{"compound": "non-crystalline SiO2 carrying 4.1 Si-CH3 terminations per nm² of surface", "system": "surface Si atom (bonded to 2 O and C, and to O of the adsorbate; 1.5 Å below the adsorbate-free surface's top heavy atom) beside adsorbed atomic O, coverage = 0.69/nm2", "method": "r2SCAN+rVV10", "remark": "one small patch, and a learned potential made the glass; at best metastable, as a reacted form is lower; a bond of the surface opens", "shortest bond length Si-O [Å]": 1.60, "longest bond length Si-O [Å]": 1.65, "bond length Si-C [Å]": 1.83, "bond length Si-O (to the adsorbate) [Å]": 1.69}